Calculated properties

Within r²SCAN, orthorhombic Ba2La2O5(010) (Pbam, orthorhombic) is found to have an adsorption energy of intact H2 (r²SCAN) of -0.09 eV.
orthorhombic Cs2CoO3 (Cmce, orthorhombic) was studied in r²SCAN+U, where its volume equals 22 Å³/atom.
Within DD-RSH-CAM, triclinic Sc24Al40O95S (P1, triclinic) is found to have a calculated band gap of 6.4 eV.
cubic Y3ZrO (Pm-3m, cubic) was studied in r²SCAN, where its magnetic moment per atom equals 0.0 μB/atom.
Within RPBE, the (111) surface of Pd16S7 (I-43m) is found to have an adsorption energy of intact H2O (RPBE) of -0.51 eV.
orthorhombic La2Ni2In(100) (Pbam, orthorhombic) (treated as non-magnetic) was studied in r²SCAN, where its vacuum work function equals 2.8 eV.
orthorhombic ordered CdSe0.25S0.75 (Pmn2_1, orthorhombic) was studied in r²SCAN+rVV10, where its magnetic moment per atom equals 0.0 μB/atom.
Ni4Cu3 (R-3m) was studied in r²SCAN, where its G equals 81 GPa and its E-modulus equals 214 GPa.
orthorhombic CuGeAsS (Pmm2, orthorhombic) was studied in r²SCAN, where its enthalpy of formation equals -0.2 eV per atom.
rhombohedral UCo5 (R-3m, rhombohedral) was studied in r²SCAN, where its magnetic moment per atom equals 0.8 μB/atom.
Within r²SCAN+rVV10, NaGaTe2 (I4/mcm) is found to have a G of 10 GPa and an E-modulus of 28 GPa.
Within GGA-PBEsol, the (130) surface of MgZr8 (Cmcm) is found to have a vacuum work function of 3.3 eV.